DFT results

clean NiSi(010) (Pnma setting, b the shortest axis), surface Si atom (bonded to 4 Ni and Si, and to I of the adsorbate; level with the adsorbate-free surface's top heavy atom; one of 2 alike) beside intact adsorbed SiH2I2, surface coverage 0.89 nm⁻² by r²SCAN+rVV10 (remark: the thin slab distorts; the surface is metastable, as it has a lower form; partly dissociated, with a bond stretched by over 18%; at best metastable, as a reacted form is lower) → length of the shortest silicon–nickel bond 2.25 Å, Si-Ni bond length (max) 2.40 Å, length of the Si–Si bond 2.44 Å, Si–I bond length to the adsorbate 2.70 Å